With PBE, we obtain for zircon-type AsO4Sc (110) (4.8 Å film) a surface energy of 0.66 J/m². With PBEsol, we obtain for In2GaAlN4 (Pm) (remark: doubtful: it includes the strain energy of another functional's geometry) an energy of formation of -0.41 eV per atom. Calculations on cubic GaN (110) (11.3 Å film) with HSE06@PBE yield a theoretical smallest direct gap of 2.615 eV. As measured, bulk GaN (sphalerite, F-43m) has a band gap of 3.27 eV. With MACE-MPA-0 (machine-learned potential), we obtain for hexagonal HfN2W (P-6, no. 174) an energy of formation of -0.84 eV per atom. With PBEsol, we obtain for rhombohedral AgCoSb2Y2 (R3m, no. 160) a lattice constant a of 4.552 Å, a lattice constant c of 22.31 Å, a density of 7.319 g/cm³, a mean distance to the nearest neighbour of 2.695 Å and a shortest distance between two atoms of 2.575 Å. With r²SCAN+rVV10, we obtain for a neutral Ag vacancy (3-fold site) in Ag5HgSbO6 (P-31c) (26-atom cell, from the pure elements) (remark: doubtful: it includes the strain energy of another functional's geometry) a defect formation energy of 1.45 eV. Calculations on a neutral Ge vacancy in Mg2GeO4 (Fd-3m) (28-atom cell) with LDA yield a net spin moment of the cell of 4 μB. Calculations on a thin film exposing the (001) face of AgBaO2 (about 9 Å thick (on the ordered crystal's own axes), with Rb for the outermost Ba) with PBE yield a mean distance to the nearest neighbour of 2.192 Å, a height between the outermost atoms of 6.913 Å and a distance from a replaced site to the nearest atom of the rest of the film of 2.790 Å.